First-principles data

Crystal  Symmetry  Case  Theory  Result
half-Heusler SnGaLi  -  -  r2SCAN  calculated density 5.12 g/cc; cohesive energy (E_coh) 2.87 eV per atom; Fermi-level density of states 0.025 per eV per atom
YRuSiH  P4/nmm  wavelength: 633, thickness: 10  r²SCAN, for the best-conducting or the mean polarisation  lowest plasmon excitation energy (polarization-averaged or polarized along the best-conducting direction) 17.85 eV